When a nearest-neighbor Ca(Ga)–H(i) pair in GaN (charge +1, spin 1/2, about C1 symmetry, nucleus: Ga with 4 N at 1.92 to 1.96 Å, 1.96 Å from the atom with the most spin) is calculated with r²SCAN on HSE06 geometries (remark: the isotropic part lacks core polarization; in a test radical the isotropic part was over 25% off the all-electron value), the Fermi contact term for ⁶⁹Ga is -93.4 MHz and the ⁶⁹Ga anisotropic hyperfine parameter b (A∥ = a + 2b) is 2.65 MHz. We ran r²SCAN on HSE06 geometries on a nearest-neighbor Si(Ga)–Zn(Ga) pair in beta-Ga2O3 (charge +1, spin 1/2, on the Ga site with 4 O at a mean 1.84 Å and the Ga site with 4 O at a mean 1.84 Å, about C1 symmetry, nucleus: Ga with 4 O at 1.82 to 1.87 Å, 3.25 Å from the atom with the most spin) (remark: the isotropic part lacks core polarization; in a test radical the isotropic part was over 25% off the all-electron value) and found that its Fermi contact term for ⁶⁹Ga is -31.1 MHz and its ⁶⁹Ga anisotropic hyperfine parameter b (A∥ = a + 2b) is 0.71 MHz.